Calculated properties

compound  symmetry  system  method  remark  surface energy [J m⁻²]  lab value
In2Bi  P63/mmc  (11-20) surface, 8.3 Å film  PET-OMat-S (machine-learned potential)  -  0.28  -
alpha-cristobalite SiO2  P43212  (100) surface, 5.0 Å film  PBE+D3  -  0.84  SiO2 (phase not stated): mean surface energy 0.287 J/m² (surface free energy in vacuo)
(11-20)-oriented ordered Sc0.5Ga0.5N surface  P3m1  10.2 Å film  GGA-PBE  -  1.26  -
(110)-oriented CuAu-type MgIn surface  -  13.9 Å film  LDA  -  0.69  -
(10-10)-oriented intermetallic Mn3Ir surface  P6_3/mmc  8.8 Å film  PET-OMAD-S (machine-learned potential)  -  2.99  -
(110)-oriented intermetallic WMo2 surface  I4/mmm  8.9 Å film  optB88-vdW  doubtful: it includes the strain energy of another functional's geometry  3.17  -
(110)-oriented face-centered cubic cobalt metal surface  -  7.5 Å film  GGA-PBE  -  2.43  Co (Fm-3m): mean surface energy 2.282 J/m² (high temperature, near melting point)
(001)-oriented fcc nickel surface  -  12.1 Å film  GGA-PBE  doubtful: it includes the strain energy of another functional's geometry  2.22  Ni (Fm-3m): mean surface energy 1.82 J/m²
NaSc2AgO4 (sodium scandium silver oxide)  C2/m  (010) slab, 6.4 Å film  MACE-MPA-0+D3(BJ) (machine-learned potential)  -  1.51  -
(11-20)-oriented titanium(II) oxide surface  P-6m2  4.2 Å film  GGA-PBEsol  -  2.41  -
(001)-oriented rock salt magnesium monoxide surface  -  12.5 Å film  SevenNet-0+D3(BJ) (machine-learned potential)  -  1.31  surface energy 1.2 J/m² ((001) face, extrapolated to 0 K)
Ge2SiC3  Cm  (010) surface, 6.4 Å film  SCAN  doubtful: it includes the strain energy of another functional's geometry  1.26  -